PBEsol ΔSCF on r²SCAN geometries predicts that a defect pair of a nitrogen-for-sulfur substitution and a tungsten-for-molybdenum substitution (N_S–W_Mo) in 2H-MoS2 (2H polytype, at the measured lattice, charge -1, atom: N with 1 W at 2.01 Å and 2 Mo at 2.03 Å, part of the defect) (remark: such values missed their lab check) has a core-level N 1s binding-energy shift (relative to N on S's site at charge -1) of 0.01 eV.

r²SCAN+rVV10 gives a parallel bilayer of MgI2 with its upper layer shifted 1/6 of the cell's long diagonal from AbC CaB stacking (sites lettered from the bottom, anions in capitals, AbC AbC is at 1/3) (remark: not checked against measurements) an energy relative to AbC AbC stacking of 40.63 meV per unit cell and an interlayer spacing between the facing atomic planes of 3.989 Å.

r²SCAN+rVV10//rev-vdW-DF2 predicts that the reaction chd* → cyclo[CH2CHCHCHCHCH]* + H* on Ru(0001) precovered with 1.3 cod per nm² (1.59 nm² cell, chd: 1,3-cyclohexadiene, cod: 1,5-cyclooctadiene) (remark: the same calculation in rev-vdW-DF2 missed its lab check on clean surfaces' barriers; any barrier to entering the layer is left out; the top lies below the separated reactants or products) has an energy of the transition state relative to the gas-phase reactant of -2.41 eV.

r²SCAN predicts that a defect pair of a gold substitutional and the lithium interstitial (Au_Si–Li_i) in c-Si (net spin 3 μB at charge +1 and 2 μB at charge 0) (remark: the spin is unsure; a lower electronic state was found; such values missed their lab check) has an emission width at 0 K (electron capture at charge +1) of 0.10 eV.

r²SCAN+rVV10 predicts that zinc blende Zn0.67Mg0.33O doped with Ce on 4.17% of cation sites, charge-compensated by cation vacancies on 4.17% of cation sites (stress-free, one quasi-random Zn28Mg16Ce2O48 cell) has a mean Bader charge of Zn of 1.26 e, a mean Bader charge of Mg of 1.73 e, a mean Bader charge of Ce of 2.34 e and a mean Bader charge of O of -1.41 e.

harmonic transition-state theory on rev-vdW-DF2 predicts that AlH3F* → AlH3* + F* on Al/Ru-terminated RuAl(110) (remark: this method missed its lab check on barriers) has a log10 of the forward rate constant in s⁻¹ (200 °C) of 8.5, a log10 of the forward rate constant in s⁻¹ (300 °C) of 9.5, a log10 of the forward rate constant in s⁻¹ (400 °C) of 10.1 and a log10 of the backward rate constant in s⁻¹ (300 °C, per site at unit coverages) of 13.0.

RPBE on r²SCAN geometries predicts that W-site Li in amorphous W36Si14N50 (mean over sites) (remark: not checked against measurements; a learned potential made the glass; the glass settled further at some sites) has a substitution energy (against bulk Li and bulk W) of -1.21 eV.

PBEsol ΔSCF on r²SCAN+rVV10 geometries predicts that a V atom (in C6H13O3V; bonded to 3 O, and to 2 O of the surface) of the adsorbed product of the step O-VO(OiPr)2* + H → O-VO(OiPr)(OCMe2)* + H2 (earlier: VO(OiPr)3 binds at O-H and loses OiPr as iPrOH) on α-cristobalite SiO2(101) with 4.9 single silanols per nm² (coverage 0.61 per nm²) (remark: its lab check passed, but had no case like this; its calibration, in a metal, may not carry over; the product may have lower forms; about the mean of a spin-split line; less sure for a transition metal in a compound) has a core-level V 2p3/2 binding energy (from the vacuum level of the adsorbate-free surface, calibrated to one measured line) of 520.83 eV.

HSE06 on r²SCAN geometries gives a Ga atom (bonded to 4 O at 1.85 to 1.90 Å) in amorphous Ga-Zn mixed oxide with a molar Ga-to-Zn ratio of 5:1 (defect-free, quenched sample 3) (remark: such values missed their lab check; a learned potential made the glass) a quadrupole coupling C_Q of ⁷¹Ga of 20.1 MHz.

LDA + Kubo-Greenwood on PBEsol geometries predicts that randomly placed Ir atoms on Ta sites in Ta in Im-3m (3.0 per 100 lattice sites, atoms at rest, averaged over directions) has a residual resistivity of 6.7 μΩ cm and a residual resistivity per defect concentration of 2.2 μΩ cm per % of sites.

r²SCAN on HSE06 geometries predicts that a defect pair of a tungsten-for-hafnium substitution and an yttrium-for-zirconium substitution (W_Hf–Y_Zr) in HfZrO4 in Pc, no. 7 (polar orthorhombic phase, Hf and Zr in alternate (001) planes, charge -1, spin 1, about C1 symmetry, nucleus: O with 1 W at 2.05 Å, 1 Hf at 2.14 Å and 1 Zr at 2.16 Å, 2.05 Å from the atom with the most spin) (remark: in a test radical the isotropic part was over 25% off the all-electron value) has an isotropic ¹⁷O hyperfine coupling a of -1.84 MHz and an axial ¹⁷O hyperfine coupling b (A∥ = a + 2b) of 1.95 MHz.

r²SCAN predicts that Si3Ge (P-4m2) with In on 3.12% of the Ge sites (3.8×10²⁰ cm⁻³) (ordered alloy, periodic array of neutral dopants, at the undoped r2SCAN lattice) (remark: not checked against measurements) has a change from spin-orbit coupling in the Fermi level's depth in the band (undoped host with as many holes in rigid bands) of 0.036 eV.